Simulation summary

crystal	space group	functional	volume per atom [Å³ per atom]
TlPd5As	P4/mmm	optB86b-vdW	17